DFT results

According to r2SCAN+rVV10 shifted to the HSE06 gap, Tl3NaRb4Br8 (R-3m) has a zero-frequency electronic refractive index of 1.82, a clamped-ion dielectric permittivity ε(∞) of 3.31, a RI at 589 nm of 1.87, a double refraction at long wavelengths of 0.017, a birefringence at 589 nm of 0.019 and an Abbe no. of 23.

According to r2SCAN+U shifted to the HSE06 gap, CrNa2CsO4 (I-42m) has a zero-frequency electronic refractive index of 1.76, a clamped-ion dielectric permittivity ε(∞) of 3.11, a RI at 589 nm of 1.80, a double refraction at long wavelengths of 0.013, a birefringence at 589 nm of 0.023 and a photon energy at which the direct absorption coefficient reaches 1 μm⁻¹ of 4.23 eV.

At the r2SCAN+rVV10 shifted to the HSE06 gap level, Zn2KCsSb2 (P-3m1) shows a zero-frequency electronic refractive index of 2.97, a clamped-ion dielectric permittivity ε(∞) of 8.85, a RI at 589 nm of 3.69, a double refraction at long wavelengths of 0.971, a birefringence at 589 nm of 1.503 and a photon energy at which the direct absorption coefficient reaches 1 μm⁻¹ of 1.33 eV.

According to r2SCAN shifted to the HSE06 gap + spin-orbit coupling, PdBi14Br16 (P-1) has a zero-frequency electronic refractive index of 2.85, a clamped-ion dielectric permittivity ε(∞) of 8.10, a RI at 589 nm of 3.51, a double refraction at long wavelengths of 0.152, a birefringence at 589 nm of 0.501 and a photon energy at which the direct absorption coefficient reaches 1 μm⁻¹ of 1.38 eV.